Calculated properties

| Crystal | Space group | Case | Theory | Result | experiment |
|---|---|---|---|---|---|
| ZrSSe | - | two-dimensional crystal | GFN1-xTB (tight binding) | lowest Γ-point phonon frequency excluding acoustic modes (imaginary reported as negative) 100.1 cm^-1 | - |
| KO₃Br | R3m | +2.4% strain along the [1-100] axis, no transverse cell relaxation | GGA-PBE | lowest Γ-point phonon frequency excluding acoustic modes (imaginary reported as negative) 60.14 cm^-1; ⟨ε∞⟩ 2.668; zero-frequency electronic refractive index (directional average) 1.633 | unstrained KO3Br (trigonal, R3m): refractive index = 1.599 (at 589 nm, along c) |
| Co-Ru-Pt-Ni compound CoRuPt₂Ni₄ | Pmmm | - | SevenNet-l3i5 (machine-learned potential) | lowest Γ-point phonon frequency excluding acoustic modes (imaginary reported as negative) 79.84 cm^-1 | - |
| Be3ZnSSe3 | R3m | - | PET-OMat-S (machine-learned potential) | lowest Γ-point phonon frequency excluding acoustic modes (imaginary reported as negative) 105.5 cm^-1 | - |
| Hf2GeSiO8 | I-4 | - | GGA-PBEsol | lowest Γ-point phonon frequency excluding acoustic modes (imaginary reported as negative) 139.5 cm^-1 | - |
| CuGaI₄ (copper gallium iodide) | P2/m | - | PBE+D3(BJ) | lowest Γ-point phonon frequency excluding acoustic modes (imaginary reported as negative) -126.5 cm^-1 | - |
| LaMg₃Si₂ (lanthanum magnesium silicide) | P6/mmm | - | PET-OMAD-S (machine-learned potential) | lowest Γ-point phonon frequency excluding acoustic modes (imaginary reported as negative) 18.18 cm^-1 | - |
| cubic Na₃SbSe₄ | I-43m | - | PET-OMat-S (machine-learned potential) | lowest Γ-point phonon frequency excluding acoustic modes (imaginary reported as negative) 49.67 cm^-1 | - |